a-SiO2 slab with 4.1 surface OH per nm², TiCl4 adsorbed on a full inhibitor layer of acetic acid (bound by AcOH + OH* → C2H3O2* + H2O; 3.4 per nm²), less one molecule per cell,, supercell area of 1.45 nm² / transition-state theory on optB88-vdW//r²SCAN+rVV10 (remark: not checked against measurements; one patch of a glass that a learned potential made; the slab has a lower form; with estimated vibrations) / Arrhenius activation energy of molecular desorption (250 °C) 0.86 eV / log10 of the rate constant of molecular desorption in s⁻¹ (150 °C) 6.6 / log10 of the rate constant of molecular desorption in s⁻¹ (250 °C) 8.6 / log10 of the rate constant of molecular desorption in s⁻¹ (350 °C) 9.9
HfO2 (amorphous, 6.7 surface F per nm²), RuO4 adsorbed, supercell area of 1.19 nm² / transition-state theory on optB88-vdW//r²SCAN+rVV10 (remark: not checked against measurements; one patch of a glass that a learned potential made; the slab has a lower form) / Arrhenius activation energy of molecular desorption (250 °C) 0.86 eV / log10 of the rate constant of molecular desorption in s⁻¹ (150 °C) 5.6 / log10 of the rate constant of molecular desorption in s⁻¹ (250 °C) 7.6 / log10 of the rate constant of molecular desorption in s⁻¹ (350 °C) 8.9 / log10 of the rate constant of molecular desorption in s⁻¹ (450 °C) 9.8
amorphous Ta2O5 with 4.7 OH per nm², MoO2Cl2 adsorbed on a full inhibitor layer of ethanol (bound by EtOH + OH* → C2H5O* + H2O; 4.7 per nm²), less one molecule per cell,, 1.27 nm² cell / transition-state theory on HSE06-D3(BJ)//r²SCAN+rVV10 (remark: not checked against measurements; one patch of a glass that a learned potential made; the slab has a lower form; with estimated vibrations) / Arrhenius activation energy of molecular desorption (400 °C) 0.98 eV / log10 of the rate constant of molecular desorption in s⁻¹ (250 °C) 9.3 / log10 of the rate constant of molecular desorption in s⁻¹ (400 °C) 11.5 / log10 of the rate constant of molecular desorption in s⁻¹ (550 °C) 12.8
bare TiN(100), MoCl5 adsorbed on a full inhibitor layer of 1-hexyne (bound by BuCCH → C6H9* + ½ H2; 5.6 per nm²), less one molecule per cell,, 1.78 nm² cell / transition-state theory on optB88-vdW//r²SCAN+rVV10 (remark: not checked against measurements; the adsorbed precursor is ionized, so this holds only at about one per cell; with estimated vibrations) / Arrhenius activation energy of molecular desorption (400 °C) 1.45 eV / log10 of the rate constant of molecular desorption in s⁻¹ (250 °C) 2.8 / log10 of the rate constant of molecular desorption in s⁻¹ (400 °C) 6.0 / log10 of the rate constant of molecular desorption in s⁻¹ (550 °C) 7.9
bare Mo(110), bis(ethylbenzene)molybdenum adsorbed on a full inhibitor layer of (dimethylamino)trimethylsilane (bound by SiMe3(NMe2) → SiC5H14N* + ½ H2; 2.0 per nm²), less one molecule per cell,, 1.54 nm² cell / transition-state theory on r²SCAN+rVV10 (remark: not checked against measurements; a structure isn't fully relaxed; with estimated vibrations) / Arrhenius activation energy of molecular desorption (250 °C) 3.45 eV / log10 of the prefactor of molecular desorption in s⁻¹ (250 °C) 19.1 / log10 of the rate constant of molecular desorption in s⁻¹ (150 °C) -22.1 / log10 of the rate constant of molecular desorption in s⁻¹ (250 °C) -14.2 / log10 of the rate constant of molecular desorption in s⁻¹ (350 °C) -8.9
bare Cu(111), Hf(NO3)4 adsorbed on a full inhibitor layer of butanethiol (bound by BuSH → C4H9S* + ½ H2; 6.1 per nm²), 1.48 nm² cell / transition-state theory on r²SCAN+rVV10 (remark: not checked against measurements; with estimated vibrations) / Arrhenius activation energy of molecular desorption (250 °C) 0.55 eV / log10 of the prefactor of molecular desorption in s⁻¹ (250 °C) 17.7 / log10 of the rate constant of molecular desorption in s⁻¹ (150 °C) 11.1 / log10 of the rate constant of molecular desorption in s⁻¹ (250 °C) 12.4
a-Al2O3 slab with 7.2 surface OH per nm², isopropoxodimethylaluminium adsorbed on a full inhibitor layer of bis(dimethylamino)dimethylsilane (bound by SiMe2(NMe2)2 + H* → SiC4H12N* + C2H7N; 1.8 per nm²), less one molecule per cell,, supercell area of 1.11 nm² / transition-state theory on ωB97M-V//r²SCAN+rVV10 (remark: not checked against measurements; one patch of a glass that a learned potential made; the slab has a lower form; with estimated vibrations) / Arrhenius activation energy of molecular desorption (250 °C) 2.41 eV / log10 of the rate constant of molecular desorption in s⁻¹ (150 °C) -8.1 / log10 of the rate constant of molecular desorption in s⁻¹ (250 °C) -2.6 / log10 of the rate constant of molecular desorption in s⁻¹ (350 °C) 1.1
bare W(110), HfI4 adsorbed on a full inhibitor layer of trimethoxy(propyl)silane (bound by Si(nPr)(OMe)3 → SiC5H13O2* + CH2O* + ½ H2; 2.0 per nm²), less one molecule per cell,, 1.48 nm² cell / transition-state theory on optB88-vdW//r²SCAN+rVV10 (remark: not checked against measurements; its electronic state is in doubt; the reference layer relaxed to a lower form; with estimated vibrations) / Arrhenius activation energy of molecular desorption (250 °C) 3.90 eV / log10 of the rate constant of molecular desorption in s⁻¹ (150 °C) -27.7 / log10 of the rate constant of molecular desorption in s⁻¹ (250 °C) -18.8 / log10 of the rate constant of molecular desorption in s⁻¹ (350 °C) -12.7
native oxide of molybdenum, modeled as amorphous MoO3 with 4.1 OH per nm², MoCl5 adsorbed on a full inhibitor layer of ethanol (bound by EtOH + OH* → C2H5O* + H2O; 3.4 per nm²), less one molecule per cell,, supercell area of 1.46 nm² / transition-state theory on optB88-vdW//r²SCAN+rVV10 (remark: not checked against measurements; one patch of a glass that a learned potential made; with estimated vibrations) / Arrhenius activation energy of molecular desorption (400 °C) 1.49 eV / log10 of the rate constant of molecular desorption in s⁻¹ (250 °C) 4.1 / log10 of the rate constant of molecular desorption in s⁻¹ (400 °C) 7.3 / log10 of the rate constant of molecular desorption in s⁻¹ (550 °C) 9.3
amorphous Si3N4 with 4.3×10¹⁴ cm⁻² NH2 and 4.3×10¹⁴ cm⁻² NH, Si2Cl6 adsorbed, supercell area of 1.16 nm² / transition-state theory on HSE06-D3(BJ)//r²SCAN+rVV10 (remark: not checked against measurements; includes a surface proton's move; one patch of a glass that a learned potential made; the slab has a lower form) / Arrhenius activation energy of molecular desorption (250 °C) 1.43 eV / log10 of the rate constant of molecular desorption in s⁻¹ (150 °C) 2.1 / log10 of the rate constant of molecular desorption in s⁻¹ (250 °C) 5.4 / log10 of the rate constant of molecular desorption in s⁻¹ (350 °C) 7.6 / log10 of the rate constant of molecular desorption in s⁻¹ (450 °C) 9.1
pristine C54-TiSi2(001), (ethylcyclopentadienyl)(pyrrolyl)ruthenium adsorbed, supercell area of 1.57 nm² / transition-state theory on r²SCAN+rVV10 (remark: not checked against measurements; the adsorbed molecule has a nearly broken bond; the slab has a lower form) / Arrhenius activation energy of molecular desorption (250 °C) 4.31 eV / log10 of the prefactor of molecular desorption in s⁻¹ (250 °C) 18.6 / log10 of the rate constant of molecular desorption in s⁻¹ (150 °C) -32.8 / log10 of the rate constant of molecular desorption in s⁻¹ (250 °C) -22.9 / log10 of the rate constant of molecular desorption in s⁻¹ (350 °C) -16.3 / log10 of the rate constant of molecular desorption in s⁻¹ (450 °C) -11.5
a-TiO2 slab with 4.1 surface OH per nm², MoO2Cl2 adsorbed on a full inhibitor layer of trimethoxy(propyl)silane (bound by Si(nPr)(OMe)3 + H* → SiC5H13O2* + CH4O; 2.0 per nm²), less one molecule per cell,, supercell area of 1.46 nm² / transition-state theory on HSE06-D3(BJ)//r²SCAN+rVV10 (remark: not checked against measurements; one patch of a glass that a learned potential made; with estimated vibrations) / Arrhenius activation energy of molecular desorption (400 °C) 1.46 eV / log10 of the rate constant of molecular desorption in s⁻¹ (250 °C) 3.4 / log10 of the rate constant of molecular desorption in s⁻¹ (400 °C) 6.6 / log10 of the rate constant of molecular desorption in s⁻¹ (550 °C) 8.5